DFT results

At the HSE06 ΔSCF on r2SCAN+rVV10 geometries level, an In atom (in C5H8InO3; bonded to 3 O, and to 2 O of the surface) of the adsorbed product of the step O-In(acac)2* + H2O → O-In(OH)(acac)* + Hacac (earlier: In(acac)3 binds at O-H and loses acac as Hacac) on amorphous InGaZnO4 with 6.9 OH groups/nm² (adsorption density 0.86 nm⁻²) (remark: its lab check passed, but had no case like this; one small patch, and a learned potential made the glass; the surface is metastable, as it has a lower form; the product may have lower forms) shows a binding energy offset of the indium 3d5/2 photoemission peak from the substrate's own peak of 0.70 eV.